Simulation summary

Q: What does HSE06 on r2SCAN+rVV10 geometries give for La-for-Ba substitution at the (100) 180° domain wall of tetragonal BaTiO₃ (a and b locked to those of SrTiO₃, defect with q = +1 at (0, 0, 0) (non-polar parent cell, fractional), A_wall = 65 Å² per defect) (remark: not checked against measurements; the defect partly reverses its neighbours; uncorrected for its images' field, which can attract the wall)?
A: The binding energy to the wall (positive if they attract) is 0.001 eV and the size of its energy difference between the two domains is 0.000 eV.

Task: estimate the r2SCAN on r2SCAN+rVV10 geometries result for Ta in place of Ti at the 180° domain wall on (100) in tetragonal PbTiO3 (with a and b clamped to SrTiO3, charge +1, defect at (0.5, 0.5, 0.5) of the non-polar parent's cell, one defect per 65 Å² of wall) (remark: not checked against measurements; uncorrected for its images' field, which can attract the wall).
Answer: binding energy to the wall (positive if they attract) 0.043 eV and size of its energy difference between the two domains 0.001 eV

Q: What does PBEsol on r2SCAN+rVV10 geometries give for the Mg_Ti defect at a head-to-tail 90° (101) domain wall in tetragonal PbTiO₃ (q = -2, defect at (x, y, z) = (0.5, 0.5, 0.5) in the nonpolar parent cell, 1 defect/89 Å² of DW) (remark: not checked against measurements; the periodic cell distorts the wall's potential step; uncorrected for its images' field, which can attract the wall)?
A: The binding energy to the wall (positive if they attract) is 0.132 eV and the size of its energy difference between the two domains is 0.002 eV.

Q: What does r2SCAN+rVV10 give for Sn in place of Ti at the 180° domain wall on (100) in tetragonal PbTiO3 (with a and b clamped to SrTiO3, charge 0, defect at (0.5, 0.5, 0.5) of the non-polar parent's cell, one defect per 65 Å² of wall) (remark: not checked against measurements)?
A: The binding energy to the wall (positive if they attract) is 0.115 eV and the size of its energy difference between the two domains is 0.001 eV.

Q: What does r2SCAN on r2SCAN+rVV10 geometries give for aluminum substituted on the hafnium site at the 180° domain wall on (100) in ferroelectric Pca2_1 HfO₂ (defect at (0.5, 0, 0.5) of the nonpolar prototype cell, charge state -1, one per 51 Å² of a wall that preserves the tetragonal pattern and polar-layer registry) (remark: not checked against measurements; the wall slides freely from some places; the fixed cell favours places midway through a step; the wall is held partway through a step, so it depends on the defects' spacing; uncorrected for its images' field, which can attract the wall)?
A: The binding energy to the wall (positive if they attract) is 0.491 eV.

Q: What does r2SCAN on r2SCAN+rVV10 geometries give for lanthanum substituted on the hafnium site at the 180° domain wall on (010) in ferroelectric Pca2_1 HfO₂ (defect at (0, 0, 0) of the nonpolar prototype cell, charge state -1, one per 53 Å² of a wall that preserves the tetragonal pattern and polar-layer registry) (remark: not checked against measurements; uncorrected for its images' field, which can attract the wall)?
A: The binding energy to the wall (positive if they attract) is 0.244 eV and the size of its energy difference between the two domains is 0.001 eV.

Q: What does PBEsol on r2SCAN+rVV10 geometries give for lithium substituting for aluminum at the 180-degree domain wall on (112̄0) in wurtzite AlN (inversion domain boundary of armchair type, q = -2, areal defect density 1/(107 Å²)) (remark: not checked against measurements; uncorrected for its images' field, which can attract the wall)?
A: The binding energy to the wall (positive if they attract) is 0.127 eV and the size of its energy difference between the two domains is 0.000 eV.

Q: What does HSE06 on r2SCAN+rVV10 geometries give for aluminum substituted on the hafnium site at the 180° domain wall on (100) in ferroelectric Pca2_1 Hf₀.₅Zr₀.₅O₂ (with the tetragonal pattern reversed and the polar layers in register, cations ordered in planes that alternate along c, charge -1, defect at (0, 0, 0) of the non-polar parent's cell, one defect per 51 Å² of wall) (remark: not checked against measurements; the wall slides freely from some places; the wall is held partway through a step, so it depends on the defects' spacing; uncorrected for its images' field, which can attract the wall)?
A: The binding energy to the wall (positive if they attract) is 0.261 eV.

Task: estimate the r2SCAN on r2SCAN+rVV10 geometries result for Si in place of Hf paired with a vacancy of O at the 180° domain wall on (010) in polar orthorhombic (Pca21) Hf0.5Zr0.5O2 (with the tetragonal pattern reversed and the polar layers in register, which is locally Pbca, cations ordered in planes that alternate along c, charge 0, defect at (0, 0, 0) and (0.25, -0.25, -0.25) of the non-polar parent's cell, 3-fold O site, one defect per 53 Å² of wall) (remark: not checked against measurements; the defect partly reverses its neighbours).
Answer: binding energy to the wall (positive if they attract) -0.073 eV and size of its energy difference between the two domains 0.064 eV

Task: estimate the HSE06 on r2SCAN+rVV10 geometries result for a nitrogen vacancy located in the (101̄0) 180° domain wall of wurtzite-structure GaN (zigzag IDB*, defect charge +1 e, 1 defect/99 Å² of domain wall) (remark: not checked against measurements; uncorrected for its images' field, which can attract the wall).
Answer: binding energy to the wall (positive if they attract) 0.245 eV and size of its energy difference between the two domains 0.000 eV

Task: estimate the LDA on r2SCAN+rVV10 geometries result for a vacancy of oxygen at the 180-degree domain wall on (010) in polar orthorhombic (Pca21) Hf₀.₅Zr₀.₅O₂ (tetragonal pattern: kept, polar layers: in register, cation order: alternating planes along c, defect charge: +2, position in nonpolar parent cell: (0.25, 0.25, 0.25), O site coordination: 4, wall area per defect: 53 Å²) (remark: not checked against measurements; the wall slides freely from some places; uncorrected for its images' field, which can attract the wall).
Answer: binding energy to the wall (positive if they attract) 0.856 eV

Task: estimate the r2SCAN on r2SCAN+rVV10 geometries result for Mg_Al complexed with Hf_Al at the (213̄0) wall between 180° domains in wurtzite-structured AlN (IDB* structure, kink-kink separation 2.5 cells, kink-mediated wall motion using the existing kinks, charge q = 0, defect at (0.333, 0.667, 0) + (-0.667, -0.333, 0) in nonpolar-parent fractional coordinates, areal density 1/(82 Å²) on the wall) (remark: not checked against measurements).
Answer: binding energy to the wall (positive if they attract) 0.039 eV and size of its energy difference between the two domains 0.000 eV

Q: What does LDA on r2SCAN+rVV10 geometries give for Sr in place of Hf paired with a vacancy of O at the 180° domain wall on (010) in polar orthorhombic (Pca21) Hf0.5Zr0.5O2 (with the tetragonal pattern reversed and the polar layers in register, which is locally Pbca, cations ordered in planes that alternate along c, charge 0, defect at (0, 0, 0) and (0.25, -0.25, 0.25) of the non-polar parent's cell, 3-fold O site, one defect per 53 Å² of wall) (remark: not checked against measurements)?
A: The binding energy to the wall (positive if they attract) is 0.116 eV and the size of its energy difference between the two domains is 0.001 eV.

Q: What does PBEsol on r2SCAN+rVV10 geometries give for Y in place of Al at the 180° domain wall on (10-10) in wurtzite AlN (the zigzag inversion boundary IDB*, charge 0, one defect per 185 Å² of wall) (remark: not checked against measurements)?
A: The binding energy to the wall (positive if they attract) is 0.100 eV and the size of its energy difference between the two domains is 0.000 eV.

Q: What does PBEsol on r2SCAN+rVV10 geometries give for Nb_Ta at the 180° (112̄0) DW in R3c-LiTaO₃ (for the Y wall, with a charge-0 defect at (0.5, 0.5, 0.5) in rhombohedral coordinates of the non-polar parent and a wall defect density of 1 per 81 Å²) (remark: not checked against measurements)?
A: The binding energy to the wall (positive if they attract) is -0.006 eV and the size of its energy difference between the two domains is 0.001 eV.

Q: What does r2SCAN on r2SCAN+rVV10 geometries give for Mg_Al–V_N pair at the 180° (101̄0) DW in wurtzite-phase AlN (IDB*, zigzag orientation, q = +2, defect components at r_1 = (0.333, 0.667, 0) and r_2 = (0.333, 0.667, -0.5) (non-polar parent cell), wall cross-section 93 Å² per defect) (remark: not checked against measurements; uncorrected for its images' field, which can attract the wall)?
A: The binding energy to the wall (positive if they attract) is 0.465 eV and the size of its energy difference between the two domains is 0.264 eV.

Q: What does PBEsol on r2SCAN+rVV10 geometries give for arsenic substituting for nitrogen at the 180-degree domain wall on (213̄0) in wurtzite AlN (IDB*-type boundary kinked every 2½ cells, advancing by displacement of its kinks, defect in the 0 charge state, 82 Å² of wall per defect) (remark: not checked against measurements; a deeper place may be missing)?
A: The binding energy to the wall (positive if they attract) is 0.060 eV.

Q: What does HSE06 on r2SCAN+rVV10 geometries give for Y in place of Zr paired with a vacancy of O at the 180° domain wall on (010) in polar orthorhombic (Pca21) ZrO2 (with the tetragonal pattern reversed and the polar layers in register, which is locally Pbca, charge +1, defect at (0, 0, 0) and (0.25, -0.25, -0.25) of the non-polar parent's cell, 3-fold O site, one defect per 54 Å² of wall) (remark: not checked against measurements; the defect partly reverses its neighbours; the defect changes its form as the wall passes; a layer can be half reversed, so the wall's places are only nominal; uncorrected for its images' field, which can attract the wall)?
A: The binding energy to the wall (positive if they attract) is -0.065 eV.

Task: estimate the LDA on r2SCAN+rVV10 geometries result for a vacancy of Ga paired with O in place of N at the 180° domain wall on (10-10) in wurtzite GaN (the zigzag inversion boundary IDB*, charge -2, defect at (0.333, 0.667, 0) and (-0.333, 0.333, 0) of the non-polar parent's cell, one defect per 99 Å² of wall) (remark: not checked against measurements; uncorrected for its images' field, which can attract the wall).
Answer: binding energy to the wall (positive if they attract) 0.688 eV and size of its energy difference between the two domains 0.000 eV

Q: What does PBEsol on r2SCAN+rVV10 geometries give for Hf in place of Ga at the 180° domain wall on (21-30) in wurtzite GaN (an IDB* with a kink every 2½ cells, whose step moves those kinks, charge +1, one defect per 87 Å² of wall) (remark: not checked against measurements; uncorrected for its images' field, which can attract the wall)?
A: The binding energy to the wall (positive if they attract) is 0.126 eV and the size of its energy difference between the two domains is 0.000 eV.

Q: What does PBEsol on r2SCAN+rVV10 geometries give for t-PbTiO₃ with V_O at the 180° DW on (100) (a and b locked to those of SrTiO₃, defect with q = +2 at (0, 0.5, 0.5) (non-polar parent cell, fractional), A_wall = 65 Å² per defect) (remark: not checked against measurements; uncorrected for its images' field, which can attract the wall)?
A: The binding energy to the wall (positive if they attract) is 0.280 eV and the size of its energy difference between the two domains is 0.001 eV.

Task: estimate the LDA on r2SCAN+rVV10 geometries result for yttrium substituted on the hafnium site at the 180° domain wall on (010) in ferroelectric Pca2_1 Hf₀.₅Zr₀.₅O₂ (with the tetragonal pattern kept and the polar layers in register, cations ordered in planes that alternate along c, at +1% biaxial strain across the polar axis, charge -1, defect at (0, 0, 0) of the non-polar parent's cell, one defect per 53 Å² of wall) (remark: not checked against measurements; uncorrected for its images' field, which can attract the wall).
Answer: binding energy to the wall (positive if they attract) 0.100 eV and size of its energy difference between the two domains 0.001 eV

Q: What does r2SCAN on r2SCAN+rVV10 geometries give for fluorine substituted on the oxygen site at the 180° domain wall on (100) in ferroelectric Pca2_1 Hf₀.₅Zr₀.₅O₂ (with the tetragonal pattern reversed and the polar layers in register, cations ordered in planes that alternate along c, charge +1, defect at (0.25, 0.75, 0.25) of the non-polar parent's cell, 3-fold O site, one defect per 51 Å² of wall) (remark: not checked against measurements; uncorrected for its images' field, which can attract the wall)?
A: The binding energy to the wall (positive if they attract) is 0.305 eV and the size of its energy difference between the two domains is 0.005 eV.

Q: What does LDA on r2SCAN+rVV10 geometries give for Nb in place of Hf at the 180° domain wall on (100) in polar orthorhombic (Pca21) HfO2 (with the tetragonal pattern kept and the polar layers in register, charge +1, defect at (0, 0, 0) of the non-polar parent's cell, one defect per 51 Å² of wall) (remark: not checked against measurements; the fixed cell favours places midway through a step; uncorrected for its images' field, which can attract the wall)?
A: The binding energy to the wall (positive if they attract) is 0.065 eV.